4H-SiC [P63mc], Mn on C's site, 4H polytype, quasi-cubic (k) C site, charge +2, 3 unpaired electrons, Mn relaxed off the site, like an interstitial beside a vacancy | r²SCAN | 4th shortest Mn···Si contact distance among Si atoms adjacent to Mn or to its initial position: 3.32 Å | k_stretch(Mn–Si) for the 4th closest Si to Mn among those adjacent to it or to its initial site: -1.2 eV/Å²